Simulation summary

Task: estimate the HSE06 hybrid DFT result for Zr$_2$TiGeO$_8$ (Imm2).
Answer: formation energy -2.99 eV per atom

Task: estimate the WC result for Ba$_2$AlNbO$_6$ (Fm$\bar{3}$m).
Answer: formation energy -3.04 eV per atom

Task: estimate the DFT (PBEsol) result for AuInSe2 (C2).
Answer: formation energy -0.26 eV per atom

Q: What does DFT (PBEsol) give for Pb$_2$GeSiO$_8$ (C2/m)?
A: The formation energy is -1.42 eV per atom.